DFT results

When silicon at the palladium position in delta-Al3Pd2 (1 in 18) is calculated with r2SCAN meta-GGA, the lattice parameter along the a axis is 4.232 Å, the cell length c is 5.140 Å, the average distance from the dopant site to its 11 nearest neighbors is 2.724 Å and the ΔV/V (per-atom volumes) is 0.265 %.
We ran DFT-LDA on tellurium at the bromine position in monoclinic BrHPbSe [C2/m, monoclinic] (1 in 6) and found that its calculated maximum bandgap in the neighbourhood of the Fermi energy is 1.242 eV and its calculated energy separation between the highest filled and lowest empty states is 0.000 eV.